Computed values

Calculations on the reaction C6H13S* → C6H13* + S* at a full inhibitor layer of hexanethiol (bound by HexSH → C6H13S* + ½ H2; 6.1 per nm²) on bare Cu(111) (1.48 nm² cell) with transition-state theory on optB88-vdW//r²SCAN+rVV10 (remark: r2SCAN+rVV10 missed its lab check on layers' densities and losses) yield a k_B T² d ln k_fwd/dT at 250 °C of 1.37 eV, a log10 of the forward rate coefficient in s⁻¹ at 250 °C of -0.2 and a log10 of the forward rate per site in s⁻¹ at 250 °C, ignoring the reverse reaction of -0.2. With transition-state theory on optB88-vdW//r²SCAN+rVV10, we obtain for the reaction Hf(NMe2)4 → HfC8H24N4(H)* (in which the surface's O-H bond parts, with what it took from the surface in brackets; Hf(NMe2)4 = tetrakis(dimethylamido)hafnium) at a full inhibitor layer of trimethoxy(phenyl)silane (bound by SiPh(OMe)3 + H* → SiC8H11O2* + CH4O; 2.5 per nm²) on a-HfO2 with an OH site density of 6.7 sites/nm² (1.19 nm² supercell, gas pressure 10 Pa) (remark: not checked against measurements; a product has no bond to the surface, and might desorb; a surface atom is drawn up, over an unknown barrier; an unconfirmed saddle; one patch of a glass that a learned potential made; the product can fall back, so it assumes a further step that takes 1 s; with estimated vibrations) a log10(net TOF / s⁻¹) at 150 °C, without competing reactions of -28.1, a log10(net TOF / s⁻¹) at 250 °C, without competing reactions of -26.7 and a log10(net TOF / s⁻¹) at 350 °C, without competing reactions of -25.7. Calculations on the dissociation step *CC(CF3)O → *CF3CO + *C on the (111) facet of Rh with r²SCAN+rVV10//rev-vdW-DF2 (remark: the same calculation in rev-vdW-DF2 missed its lab check; the slab's lower magnetic state isn't used) yield an activation barrier relative to the adsorbed reactant of 0.67 eV. With harmonic transition-state theory on optB88-vdW//rev-vdW-DF2, we obtain for MoO2Br2(ads) → MoOBr2(ads) + O(ads) on Mo(110) at a Si precoverage of 10.7 nm⁻² (lateral cell area: 1.12 nm²) (remark: the same calculation in rev-vdW-DF2 missed its lab check on clean surfaces' barriers; the barrier may be far too high, as the path may not begin at the reactant's lowest pose; only an estimate, as no saddle converged; may be too fast, as any rise to the separated fragments isn't counted) a log10 of the fraction of gas-phase collisions with the surface that lead to reaction at 300 °C of 0.0. Calculations on Pt on Si's site in 4H-SiC (P63mc) (on the hexagonal site of Si, net spin 0 μB at charge +2 and 1 μB at charge +1) with r²SCAN (remark: such values missed their lab check) yield a reorganization energy in charge state +2, from the optimized geometry of charge state +1 of 0.25 eV, a Huang–Rhys factor for lattice relaxation after the charge-state change +1 → +2, evaluated in charge state +2 of 3.7, an effective phonon energy at charge +2, +2/+1 configuration coordinate of 54 meV, a reorganization energy in charge state +1, from the optimized geometry of charge state +2 of 0.26 eV, a Huang–Rhys factor for lattice relaxation after the charge-state change +2 → +1, evaluated in charge state +1 of 3.8 and an effective phonon energy at charge +1, +2/+1 configuration coordinate of 57 meV. Calculations on Nb (Im-3m) (in tension along [100], other stresses relaxed) with r²SCAN (remark: this method missed its lab check; in r2SCAN an instability sets in before the peak) yield a theoretical tensile strength, taken at the first true-stress peak of 17.8 GPa and an ideal strength normalized by Young's modulus of 0.110. With HSE06 ΔSCF on r²SCAN geometries, we obtain for Si on Y's site in cubic Y2O3 (Ia-3) (charge +1, on the Y site with 6 O at 2.25 to 2.33 Å, atom: O with 3 Y at 2.14 to 2.16 Å, 3.0 Å from the defect) (remark: such values missed their lab check) an O 1s core-level binding energy shift from the defect-free crystal of -0.35 eV. Calculations on octylphosphonic acid adsorbed on bare Ru(0001) (1.57 nm² cell, gas at 10 Pa) with transition-state theory on r²SCAN+rVV10 (remark: crowded by its periodic images) yield a log10 of the equilibrium fractional coverage of the molecular (non-dissociated) precursor state at 250 °C, ignoring its reactions of 0.0.